Benchmark for ThNi2Al3 (P6/mmm)

Debye temperature
- calculated, r²SCAN: 441 K
- expt.: 566.6 K (Haucke compound, polycrystal, calorimetric, under 2% second phase, low-temperature calorimetry)

Band gap
- calculated, r²SCAN: 0.00 eV
- expt.: 0 eV (Haucke compound, a metal, no gap)